- Nb3MoRu2 (space group P4/mmm): DFT-PBEsol volume 15.7 Å³ per atom
- KN₂O₂SF₅ (space group P2₁/m), P substituting for N (P_N) (2-fold site), 1 out of 8: BEEF-vdW calculated widest gap near the Fermi level 1.889 eV, calculated gap between filled and empty levels 1.889 eV
- RbPdCuF5 (space group Imma): HISS largest spin moment on one atom 0.881 μB
- B₆As₅Sb (space group Pm), neutral B vacancy (V_B) (site 5 of 6), vs. pure elements, 48 atoms/cell: PET-OMat-S (machine-learned potential) formation energy 1.45 eV